Simulation summary

hcp Zn (P63/mmc)
functional: r2SCAN
density of states within about 0.4 eV of the Fermi level: 0.167 states/eV per atom

Cs$_4$SnPb$_3$I$_{12}$ (I4/m, No. 87)
functional: HSE06+D3(BJ)
calculated band gap: 1.95 eV

SnSi$_2$GeO$_8$ (C2, No. 5)
functional: PBEsol
mean distance from Ge to its 4 nearest neighbours: 1.743 Å
mean distance from Sn to its 4 nearest neighbours: 1.945 Å

BN, sheet
functional: PBEsol+D3(BJ)
electron affinity: 1.24 eV

Co2Ni3Si10 (C2/m), neutral Co vacancy, 45-atom cell
functional: LDA
density of states within about 0.4 eV of the Fermi level: 0.247 states/eV per atom

CsRbGeF$_6$ (F$\bar{4}$3m, No. 216), neutral cesium-on-rubidium antisite, 36-atom cell, μ$_i$ = μ$_i$(pure element)
functional: PBEsol
remark: doubtful: it includes the strain energy of another functional's geometry
formation energy: -0.31 eV

MoCoSi (Pnma), (100) surface, 6.0 Å film
functional: PBE
ionization potential: 4.65 eV

Zr$_4$Se$_4$Te$_3$S, sheet
functional: PBE
remark: doubtful
ionization potential: 5.05 eV

(100) Hf$_3$ZrN$_4$ surface (Imm2, No. 44), d$_{slab}$ = 4.8 Å
functional: PBE
surface energy: 2.44 J/m²

B2 ZrRu (Pm$\bar{3}$m, No. 221), neutral zirconium-on-ruthenium antisite, simulation box of 32 atoms
functional: PBEsol
mean outward shift of the defect site's first shell of neighbours: 0.052 Å
largest shift of a host atom: 0.052 Å

(100) B27 TiSi surface, d$_{slab}$ = 16.3 Å
functional: PBE
density of states within about 0.2 eV of the Fermi level: 0.525 states/eV per atom

NbZrCN (P4/mmm), (110) surface, 9.0 Å film
functional: PBEsol
work function: 3.09 eV

GaAlAsSb (P3m1, No. 156), neutral aluminum vacancy, (0001) biaxial strain ε = -2% (indexed on the ordered crystal's axes), 36 atoms per cell, elemental reference states
functional: PBEsol
remark: doubtful: it includes the strain energy of another functional's geometry
formation energy: 1.45 eV

Na$_2$MnN$_2$ (P$\bar{3}$m1, No. 164)
functional: PBEsol
density of states within about 0.2 eV of the Fermi level: 0.374 states/eV per atom
spin polarisation near the Fermi level: 45.81 %
largest spin moment on one atom: 2.329 μB

orthorhombic AgF$_2$, sheet, 2-layer stack
functional: PBE+D3
density of states within about 0.2 eV of the Fermi level: 0.553 states/eV per atom

Sn3Ge2C3 (Cmm2)
functional: PBEsol
density: 6.139 g/cm³
mean distance to the nearest neighbour: 1.996 Å
lattice constant a: 5.991 Å
lattice constant b: 7.283 Å
lattice constant c: 6.663 Å
mean distance from C to its nearest neighbour: 1.401 Å